β-Si3N4(0001) with 6.0 NH2 and 6.0 NH per nm², band of the umbrella of CH3 bonded to C (mixed with the wag of CH2 bonded to C and N; 2 modes per cell) at the reacting site before the step N-Hf(NH2)(NEtMe)2* + NH3 → N-Hf(NH2)2(NEtMe)* + HNEtMe (earlier: Hf(NEtMe)4 binds at N-H and loses NEtMe as HNEtMe, then NH3 replaces the grafted group's NEtMe with NH2, releasing HNEtMe), 1.5 nm² cell / r²SCAN+rVV10 (remark: such values missed their lab check in r2SCAN+rVV10) / harmonic wavenumber (intensity-weighted mean): 1377 cm-1
α-cristobalite SiO2(101) with 4.9 single silanols per nm², band of the umbrella of CH3 bonded to C (mixed with the wag of CH2 bonded to C and N; 3 modes per cell) at the reacting site after the step O-SiMe3* + SiH2(NEt2)2 → O-SiH2(NEt2)* + SiMe3(NEt2) (earlier: SiMe3(NMe2) binds at O-H and loses NMe2 as HNMe2), 1.6 nm² cell / r²SCAN+rVV10 (remark: such values missed their lab check in r2SCAN+rVV10; the product may have lower forms) / harmonic wavenumber (intensity-weighted mean): 1401 cm-1
AlN(10-10), with one NH2 on each top Al and one H on each top N, band of the N-H stretch of hydrogen-bonded NH2 bonded to Al (one mode per cell) at the reacting site before the step N-H* + N-Hf(NH2)3* → (N)2Hf(NH2)2* + NH3 (earlier: HfCl4 binds at N-H and loses Cl as HCl, then NH3 replaces the grafted group's Cl with NH2, releasing HCl (three times)), 0.9 nm² cell / rev-vdW-DF2 / harmonic wavenumber: 3276 cm-1
Si(100)-(2×1), with one OH and one H on each dimer, and every OH on the same side of the row, band of the symmetric Si-C stretch of CH3 bonded to Si (mixed with the symmetric Si-O stretch of O bonded to two Si; one mode per cell) at the reacting site after the step O-H* + SiMe3(NMe2) → O-SiMe3* + HNMe2, 1.2 nm² cell / r²SCAN+rVV10 (remark: the product may have lower forms) / harmonic wavenumber: 652 cm-1 / harmonic wavenumber with D in place of H: 580 cm-1
hydroxylated α-Al2O3(0001), with 15.3 bridging OH per nm², band of the antisymmetric Al-C stretch of CH3 bonded to Al (the lower in wavenumber of 2 such; 2 modes per cell) at the reacting site after the step O-SiMe3* + Al2Me6 → O-Al2Me5* + SiMe4 (earlier: SiMe3(NMe2) binds at O-H and loses NMe2 as HNMe2), 1.4 nm² cell / r²SCAN+rVV10 (remark: such values missed their lab check in r2SCAN+rVV10; the product may have lower forms; less sure, as it couples to atoms that were held) / harmonic wavenumber (intensity-weighted mean): 592 cm-1
bare (110)-oriented Mo, band of the C-H stretch of CH3 bonded to Mo and Si (the 3rd highest in wavenumber of 3 such; one mode per cell) at the reacting site after the step SiHMe3 → SiMe3* + H*, 1.1 nm² cell / r²SCAN+rVV10 (remark: such values missed their lab check in r2SCAN+rVV10; the product may have lower forms) / harmonic wavenumber: 2589 cm-1 / anharmonic wavenumber (Morse estimate): 2459 cm-1 / harmonic wavenumber with D in place of H: 1891 cm-1
gallium arsenide, pair made of a Ga-on-As antisite defect and an interstitial H atom, charge -1, Cs symmetry, local vibrational mode: the 3rd highest of 3, a bend or wag of H across its bonds to Ga and Ga / DFT (r2SCAN) (remark: the cell may be too small; less sure, as it changed much with one k-point) / harmonic wavenumber: 395 cm-1
bare Al(111), band of the Al-O stretch of O bonded to Al and Mo (the higher in wavenumber of 2 such; one mode per cell) at the reacting site after the step MoO2Cl2 → MoO2Cl* + Cl*, 1.1 nm² cell / r²SCAN+rVV10 (remark: such values missed their lab check in r2SCAN+rVV10; the product may have lower forms) / harmonic wavenumber: 621 cm-1
hydroxylated monoclinic HfO2(-111) slab carrying 2.3 bridging and 2.3 terminal OH groups per square nanometer, band of the symmetric Mo-F stretch of F bonded to Mo (one mode per cell) at the reacting site after the step O-MoF5* + H2O → O-MoF4(OH)* + HF (earlier: MoF6 binds at O-H and loses F as HF), 1.3 nm² cell / rev-vdW-DF2 (remark: such values missed their lab check in r2SCAN+rVV10; other bonds also changed, which the equation doesn't show; the product may have lower forms) / harmonic wavenumber: 653 cm-1
molybdenite (molybdenum disulfide) (No. 194), pair made of N incorporated on the S sublattice and W incorporated on the Mo sublattice, 2H polytype, at the measured lattice, charge 0, Cs symmetry, local vibrational mode: the 2nd highest of 3 / hybrid DFT (HSE06) / harmonic wavenumber: 581 cm-1
wurtzite GaN (P63mc), As on N's site next to B on Ga's site, charge +2, C1 symmetry, local vibrational mode: the 4th highest of 8, mostly of atoms other than the defect's B, in a phonon gap / DFT (r2SCAN) (remark: its lab check passed, but had no case like this) / harmonic wavenumber: 509 cm-1 / harmonic wavenumber (¹⁰B in place of ¹¹B at the defect's B): 510 cm-1
Si0.5Ge0.5(100), with OH on each dimer's Si and H on its Ge, on alternate sides of the row, band of the Ge-H stretch of GeH bonded to three Si (one mode per cell) at the reacting site after the step O-H* + HfCl4 → O-HfCl3* + HCl, 1.2 nm² cell / rev-vdW-DF2 (remark: one random arrangement of the alloy; the product may have lower forms) / harmonic wavenumber: 2001 cm-1